Simulation summary

* hexagonal Co (space group P63/mmc), randomly distributed Si_Co substitutional defects, 3.1 per 100 lattice sites, begun with parallel moments, atoms at rest, averaged over directions: r²SCAN + Kubo-Greenwood on PBEsol geometries (remark: not checked against measurements; functionals differ widely on it; this functional tends to overestimate metals' moments) spin-resolved residual resistivity for spin aligned with the starting magnetization 20 μΩ cm, spin-down residual resistivity (spin antiparallel to the initial moments) 86 μΩ cm